At the r2SCAN meta-GGA level, a chemically disordered alloy of BeSe0.754S0.246 (No. 216) shows a mean nearest neighbour distances (Be–S) of 2.14 Å and a mean nearest neighbour distances (Be–Se) of 2.23 Å.